Computed values

DFT-PBEsol gives Ba$_3$PtAu$_8$ (R-3m, #166) an electronic density of states near the Fermi level (within about 0.4 eV) of 0.457 states/eV per atom. r2SCAN+D3(BJ) predicts that HfVTe$_4$ (P-3m1, #164) (superlattice, 2/2 stacking) has an elastic stiffness constant C$_{44}$ of 9.18 GPa and a maximum site-projected spin moment of 1.770 μB. HSEsol predicts that TlAlPSb (Pmm2, #25) has a theoretical bandgap of 0.24 eV. MS-B86bl predicts that MgZrO$_3$ (R3c, #161) (remark: doubtful) has a hole effective mass (harmonic mean over directions) of 2.983 mₑ. DFT-PBEsol predicts that SiSe2 (I-42d) has an elastic stiffness constant C$_{44}$ of 26.86 GPa, a polycrystalline Poisson's ratio ν (Hill average) of 0.229, a longitudinal wave speed c$_L$ in a polycrystal of 3.280 km s⁻¹, a transverse wave speed c$_T$ in a polycrystalline solid of 1.944 km s⁻¹ and a Debye temperature from elastic wave velocities of 218.2 K. DFT-PBEsol gives Ni2BC (C2/m) (2 + 2 superlattice) a formation energy from the elements of 0.12 eV/atom. PET-OMAD-S (machine-learned potential) predicts that ordered Mo$_{0.5}$W$_{0.5}$ (P4/mmm, #123) (superlattice, 3/3 stacking) has a bulk modulus K of 278 GPa. DFT-r2SCAN gives BaPt$_2$Ag$_2$Au (Cccm, #66) a crystallographic density D$_x$ of 12.38 g/cm3, an average distance from each atom to its closest neighbor of 2.852 Å, a lattice parameter a of 5.714 Å, a cell parameter along the b axis of 9.899 Å, a c-axis length of 8.919 Å and an average distance between Ag and its 8 nearest neighbours of 2.818 Å. DFT-HSE06 predicts that Ca2MgBeSb2H2 (P3m1) (2 + 2 superlattice) has a theoretical bandgap of 1.29 eV. BLYP predicts that Al2NbVO8 (F-43m) (1 + 1 superlattice) has a hole effective mass (harmonic mean over directions) of 1.582 mₑ. DFT-HSE06 gives Cu$_2$C$_2$N$_2$SeS (Pm, #6) (superlattice, 3/3 stacking) a crystallographic density D$_x$ of 3.142 g/cm3, an average distance from each atom to its closest neighbor of 1.495 Å, a lattice parameter a of 5.993 Å, a cell parameter along the b axis of 12.02 Å, a c-axis length of 6.916 Å and a lattice angle β of the conventional cell of 112.5 deg. DFT-PBEsol gives CaPb2Te3 (Immm) a hole effective mass (harmonic mean over directions) of 0.154 mₑ. MACE-MPA-0 (machine-learned potential) predicts that Cu$_5$Pt$_5$InPb (Pmm2, #25) (superlattice, 2/2 stacking) has a formation energy from the elements of -0.08 eV/atom. HSE06+BSE gives ScGaInAlN4 (Pm) (1 + 1 superlattice) a median optical transition energy of 6.203 eV. DFT-HSE06 predicts that Ta2SiGe3 (Amm2) has a formation energy from the elements of -0.27 eV/atom. DFT-r2SCAN predicts that Ga$_2$VPO$_8$ (P-4, #81) (superlattice, 1/1 stacking) (remark: doubtful) has a hole effective mass (harmonic mean over directions) of 8.641 mₑ.